{"compound": "gallium nitride", "system": "nearest-neighbor Sn_Ga–V_Ga pair, charge +1, spin 3/2, about Cs symmetry, nucleus: Ga with 4 N at 1.93 to 1.94 Å, 1.94 Å from the atom with the most spin, mean of 2 alike", "method": "HSE06", "remark": "the ground state is unsure; the isotropic part lacks core polarization", "⁶⁹Ga isotropic hyperfine coupling [MHz]": -33.1, "axial hyperfine coupling constant b of ⁶⁹Ga (with A∥ = a + 2b) [MHz]": 1.24}
{"compound": "beta-gallium oxide", "system": "nearest-neighbor C_O–Fe_Ga pair, charge +1, spin 2, on the Ga site with 6 O at a mean 2.00 Å and the O site with 3 Ga at a mean 1.87 Å, about Cs symmetry, nucleus: Ga with 6 O at 1.93 to 2.08 Å, 3.08 Å from the atom with the most spin, mean of 2 alike", "method": "HSE06", "remark": "may be spin-contaminated; the isotropic part lacks core polarization", "⁶⁹Ga isotropic hyperfine coupling [MHz]": 5.31, "axial hyperfine coupling constant b of ⁶⁹Ga (with A∥ = a + 2b) [MHz]": 0.83}
{"compound": "InGaZnO4", "space_group": "P2/m", "system": "N on O's site next to N on O's site, Ga and Zn ordered in rows, charge +2, spin 1, on the O site with 2 Ga and 2 Zn at a mean 1.99 Å and the O site with 3 In and 1 Zn at a mean 2.12 Å, about C1 symmetry, nucleus: Ga with 4 O at 1.87 to 2.13 Å and 1 N at 2.00 Å, 2.81 Å from the atom with the most spin", "method": "DD-PBE0 on HSE06 geometries", "remark": "the ground state is unsure; the isotropic part lacks core polarization", "⁶⁹Ga isotropic hyperfine coupling [MHz]": 202, "axial hyperfine coupling constant b of ⁶⁹Ga (with A∥ = a + 2b) [MHz]": 11.8}
{"compound": "gallium arsenide", "system": "nearest-neighbor Si_Ga–V_Ga pair, charge 0, spin 1, about C1 symmetry, nucleus: Ga with 4 As at 2.45 to 2.47 Å, 2.45 Å from the atom with the most spin", "method": "PBEsol on HSE06 geometries", "remark": "the ground state is unsure; the isotropic part lacks core polarization", "⁶⁹Ga isotropic hyperfine coupling [MHz]": -13.3, "axial hyperfine coupling constant b of ⁶⁹Ga (with A∥ = a + 2b) [MHz]": 2.14}
{"compound": "zinc-blende GaP", "space_group": "F-43m", "system": "Te on P's site next to a vacancy of Ga, charge -1, spin 1/2, about Cs symmetry, nucleus: Ga with 4 P at 2.33 to 2.39 Å, 5.88 Å from the atom with the most spin, mean of 2 alike", "method": "HSE06", "remark": "the isotropic part lacks core polarization", "⁶⁹Ga isotropic hyperfine coupling [MHz]": 19.6, "axial hyperfine coupling constant b of ⁶⁹Ga (with A∥ = a + 2b) [MHz]": 3.35}
{"compound": "4H-silicon carbide", "space_group": "P63mc", "system": "complex of Ga incorporated on the Si sublattice and vanadium incorporated on the Si sublattice, 4H polytype, charge -1, spin 1/2, on the hexagonal site of Si and the quasi-cubic site of Si, about Cs symmetry, nucleus: Ga with 4 C at 1.99 to 2.02 Å, part of the defect, 3.08 Å from the atom with the most spin", "method": "PBEsol on HSE06 geometries", "remark": "rough, as it's sensitive to the k-mesh; the isotropic part lacks core polarization", "⁶⁹Ga isotropic hyperfine coupling [MHz]": 1.08, "axial hyperfine coupling constant b of ⁶⁹Ga (with A∥ = a + 2b) [MHz]": -2.12}
{"compound": "tetragonal rutile tin dioxide", "system": "nearest-neighbor Ga_Sn–Nb_Sn pair, charge +1, spin 1/2, about Cs symmetry, nucleus: Ga with 5 O at 1.91 to 2.17 Å, part of the defect, 2.17 Å from the atom with the most spin", "method": "HSE06", "remark": "the isotropic part lacks core polarization", "⁶⁹Ga isotropic hyperfine coupling [MHz]": -34.0, "axial hyperfine coupling constant b of ⁶⁹Ga (with A∥ = a + 2b) [MHz]": 0.85}
{"compound": "monoclinic zirconia", "system": "nearest-neighbor F_O–Ga_Zr pair, charge -1, spin 1/2, on the O site with 3 Zr at a mean 2.09 Å, about C1 symmetry, nucleus: Ga with 3 O at 1.92 to 2.07 Å, part of the defect and with the most spin", "method": "PBEsol on HSE06 geometries", "remark": "this charge is never the stable one; the isotropic part lacks core polarization", "⁶⁹Ga isotropic hyperfine coupling [MHz]": 6497, "axial hyperfine coupling constant b of ⁶⁹Ga (with A∥ = a + 2b) [MHz]": 32.4}